3R-MoS2 in R3m, sheet, 2 layers
functional: DFT-LDA
remark: doubtful
electron effective mass: 0.76 mₑ